DFT results

Ca₃Sn₂PbTe₆ in C2/m, +1% biaxial strain in the (001) plane, other dimensions held / PET-OMAD-S (machine-learned potential) / energy relative to the unstrained cell 1.946 meV/atom / mean in-plane stress, positive in tension 0.961 GPa
InAlSb₂ in P3m1, -2.25% biaxial strain in the (0001) plane / DFT (r2SCAN) / energy relative to the unstrained cell 11.68 meV/atom / mean in-plane stress, positive in tension -2.669 GPa
AgGaGeSe₄ in I4̄, +1.2% uniaxial strain along [100] / PET-OMat-S (machine-learned potential) / energy relative to the unstrained cell 0.379 meV/atom / uniaxial stress, positive in tension 0.365 GPa
Se4O9 in R-3, -3% biaxial strain in the (0001) plane, other dimensions held / vdW-DF3-opt1 / energy relative to the unstrained cell 15.32 meV/atom / mean in-plane stress, positive in tension -6.974 GPa